Calculated properties

GaAl2AsP2 in Cm, no. 8 by MGGAC (remark: doubtful) → electron effective mass 0.34 m0